DFT results

With r2SCAN+D4, we obtain for FeOCl-type titanium nitride iodide a density of 4.96 g/cm³.